Calculated properties

Task: estimate the DFT (r2SCAN) result for a neutral missing N atom (VN) in Sr2ZnN2 (I4/mmm) (N-rich chemical potentials).
Answer: defect formation energy 1.88 eV

Q: What does DFT (r2SCAN) give for a neutral missing Zr atom (VZr) in ZrSn2O6 (P-31m) (Zr-rich chemical potentials)?
A: The defect formation energy is 18.36 eV.

Q: What does DFT (r2SCAN) give for a neutral Ga vacancy in V4GaC3 (P63/mmc) (Ga-rich)?
A: The defect formation energy is 1.98 eV.

Q: What does DFT (r2SCAN) give for a neutral missing Zn atom (VZn) in MgZn2S3 (Cc) (Zn-rich chemical potentials)?
A: The defect formation energy is 4.82 eV.

Task: estimate the r2SCAN+rVV10 result for a neutral Te vacancy in CuCd2GaTe4 (I-42m) (Te-rich).
Answer: defect formation energy 2.66 eV

Q: What does DFT (r2SCAN) give for a neutral missing N atom (VN) in Hf11N12 (P-1) (N-rich chemical potentials)?
A: The defect formation energy is 3.78 eV.

Q: What does DFT (r2SCAN) give for a neutral O vacancy in ZrTi2O6 (Pbcn) (O-rich)?
A: The defect formation energy is 5.69 eV.

Q: What does DFT (r2SCAN) give for a neutral missing Cu atom (VCu) in BiCuOTe (P4/nmm) (Cu-rich chemical potentials)?
A: The defect formation energy is -0.24 eV.

Task: estimate the r2SCAN+U result for a neutral V vacancy in Li2BaMnV2O8 (P-3) (V-rich).
Answer: defect formation energy 10.09 eV

Q: What does DFT (r2SCAN) give for a neutral missing O atom (VO) in LiHgAsO4 (Cmcm) (O-rich chemical potentials)?
A: The defect formation energy is 2.35 eV.

Task: estimate the DFT (r2SCAN) result for a neutral missing Co atom (VCo) in Mn5Co2 (R-3m) (Co-rich chemical potentials).
Answer: defect formation energy 1.83 eV

Task: estimate the DFT (r2SCAN) result for a neutral missing N atom (VN) in Ba3InN (P4/mbm) (N-rich chemical potentials).
Answer: defect formation energy -0.71 eV

Task: estimate the DFT (r2SCAN) result for a neutral missing N atom (Va_N) in WC-type VN (N-rich chemical potentials).
Answer: defect formation energy 3.90 eV

Q: What does r2SCAN+rVV10 give for a neutral missing Te atom (VTe) in MgMnTe2 (R3m) (Te-rich chemical potentials)?
A: The defect formation energy is 3.80 eV.

Task: estimate the r2SCAN+U result for a neutral missing O atom (VO) in Cu3MgFe2O8 (R-3m) (O-rich chemical potentials).
Answer: defect formation energy 1.83 eV

Task: estimate the DFT (r2SCAN) result for a neutral missing Co atom (VCo) in Fe2Co13 (P-1) (Co-rich chemical potentials).
Answer: defect formation energy 1.71 eV

Q: What does DFT (r2SCAN) give for a neutral missing N atom (VN) in orthorhombic LiMgN (N-rich chemical potentials)?
A: The defect formation energy is 4.89 eV.

Task: estimate the DFT (r2SCAN) result for a neutral N vacancy in LiSr4B3N6 (Im-3m) (N-rich).
Answer: defect formation energy 3.74 eV

Q: What does DFT (r2SCAN) give for a neutral C vacancy in Ta2VC3 (C2/m) (C-rich)?
A: The defect formation energy is 0.14 eV.

Task: estimate the DFT (r2SCAN) result for a neutral O vacancy in LiAlTiO4 (P4322) (O-rich).
Answer: defect formation energy 6.32 eV

Q: What does hybrid DFT (HSE06) give for a neutral missing O atom (VO) in LiGaO2 (Pna2_1) (O-rich chemical potentials)?
A: The defect formation energy is 4.46 eV.

Task: estimate the DFT (r2SCAN) result for a neutral N vacancy in Gd3Ni2Si2N3 (I4/mmm) (N-rich).
Answer: defect formation energy 2.98 eV

Q: What does r2SCAN+rVV10 give for a neutral missing Hg atom (VHg) in AgHg2BSe4 (I-4) (Hg-rich chemical potentials)?
A: The defect formation energy is 0.92 eV.

Task: estimate the HSEsol result for a neutral missing O atom (VO) in alpha-SrSiO3 (C2/c) (O-rich chemical potentials).
Answer: defect formation energy 5.75 eV

Q: What does DFT (r2SCAN) give for a neutral missing Te atom (VTe) in stannite Cu2ZnSiTe4 (I-42m) (Te-rich chemical potentials)?
A: The defect formation energy is 2.53 eV.

Task: estimate the DFT (r2SCAN) result for a neutral missing K atom (VK) in K2AuSb (Cmcm) (K-rich chemical potentials).
Answer: defect formation energy 1.64 eV

Task: estimate the DFT (r2SCAN) result for a neutral O vacancy in BiO2 (C2/c) (O-rich).
Answer: defect formation energy 1.19 eV

Task: estimate the r2SCAN+rVV10 result for a neutral missing Zn atom (VZn) in Y3Ag2Zn9 (Immm) (Zn-rich chemical potentials).
Answer: defect formation energy 1.24 eV

Q: What does r2SCAN+U give for a neutral missing O atom (VO) in Na2Ti2Si2O9 (Pbcn) (O-rich chemical potentials)?
A: The defect formation energy is 5.91 eV.

Q: What does HSE06+D3 give for a neutral S vacancy in Ag2MgSiS4 (I-42m) (S-rich)?
A: The defect formation energy is 2.75 eV.

Q: What does r2SCAN+rVV10 give for a neutral missing O atom (VO) in Tl2MoO4 (C2) (O-rich chemical potentials)?
A: The defect formation energy is 4.68 eV.

Task: estimate the DFT (r2SCAN) result for a neutral C vacancy in WMoC2 (Pmm2) (C-rich).
Answer: defect formation energy 2.22 eV